{"compound": "AuSbI2Br2", "space_group": "C2", "method": "at 0 K, r²SCAN", "maximum clamped Pockels coefficient r^S [pm/V]": 28.13, "maximum n³r (clamped) [pm/V]": 215.1, "n³r^S/ε in the optimum orientation (ε ∥ applied field) [pm/V]": 28.98}
{"compound": "TaTiLaO6", "space_group": "Pna21", "method": "at 0 K, r²SCAN", "maximum clamped Pockels coefficient r^S [pm/V]": 16.70, "maximum clamped electro-optic figure of merit n³r [pm/V]": 223.4, "max. n³r^S/ε (ε parallel to the field) [pm/V]": 2.01}
{"compound": "Si2TeS3", "space_group": "C2", "method": "at 0 K, r²SCAN", "maximum clamped Pockels coefficient r^S [pm/V]": 4.64, "maximum clamped electro-optic figure of merit n³r [pm/V]": 62.4, "max. n³r^S/ε (ε parallel to the field) [pm/V]": 7.57}
{"compound": "NaTiO(PO4)", "space_group": "Cc", "method": "at 0 K, PBEsol", "maximum clamped Pockels coefficient r^S [pm/V]": 60.79, "maximum n³r (clamped) [pm/V]": 645.8, "max. n³r^S/ε (ε parallel to the field) [pm/V]": 19.16}